Computed values

We ran HSE06 on K3NbSe2Te2 (Fmm2) and found that its calculated bandgap is 2.00 eV.